DFT results

formula & space group & system & method & remark & result & measured \\
\hline
C$_3$NTaTi$_3$ & Pm-3m & - & DFT (r2SCAN) & - & cell volume per atom 10.2 Å^3/atom & - \\
C$_2$NbZr & Fd-3m & - & DFT (r2SCAN) & - & shear modulus μ 199 GPa; Young's modulus 480 GPa & Zr0.5Nb0.5C (alloy, Fm-3m): Young's modulus = 451 GPa (before irradiation) \\
HIRb$_2$ & R-3m & - & r2SCAN+rVV10 & - & self-trapping energy of the hole polaron 1.21 eV; self-trapped hole (STH) level above E$_v$ 3.82 eV & - \\
BrFGa$_2$La$_5$Ni$_2$PtSi$_3$ & R3m & - & r2SCAN+rVV10 & - & ΔE$_f$ -1.30 eV per atom & - \\
Au$_8$Cu$_2$Pd$_5$Zr$_5$ & P2/c & (10-2) facet & DFT (r2SCAN) & - & γ$_{surf}$ 1.67 J m⁻² & - \\
B$_3$BeGaO$_7$ & Pnna & (001) facet & DFT (r2SCAN) & - & γ$_{surf}$ 1.16 J m⁻² & - \\
BiO$_8$Sc$_2$Ta & Imm2 & - & r2SCAN+rVV10 & - & ΔE$_f$ -2.84 eV per atom & - \\
Fe$_2$MnNi$_4$Sb$_4$Ti & P-42m & (101) facet & DFT (r2SCAN) & on the TiFeNi2Sb2 side of (101), next to Ni and Ti & r2SCAN final-state (FS) energy of NH$_3$ split into neighbouring adsorbates -2.18 eV & - \\
La$_8$O$_{32}$PTa$_7$ & P1 & - & r2SCANh & - & mass density 7.56 g/cc; energy above the lowest-energy combination of other phases 76 meV atom⁻¹ & - \\
Al$_5$CsTe$_{12}$Zn$_4$ & P1 & - & r2SCAN+rVV10 & - & magnetization M 0.00 μB per atom & - \\
Sc3Rh4Al & R-3m & (0001) surface & DFT (r2SCAN) & - & γ$_{surf}$ 2.07 J m⁻² & - \\
Eu$_2$O$_3$Pr & P-3m1 & - & DFT (r2SCAN) & 4f moments left out; the magnetic order is undecided & magnetization M 2.29 μB per atom & - \\
AgTa3Se6 & Cmc21 & - & DFT (r2SCAN) & - & ΔE$_f$ -0.81 eV per atom & - \\
NiPd$_3$Se$_4$Te$_4$ & P3m1 & - & r2SCAN+rVV10 & - & bulk elastic modulus 68 GPa & - \\
NiSn & P63/mmc & - & DFT (r2SCAN) & - & magnetization M 0.00 μB per atom & - \\
Nd3InSe6 & P21212 & - & hybrid DFT (HSE06) & 4f levels left out & calculated bandgap 1.32 eV & - \\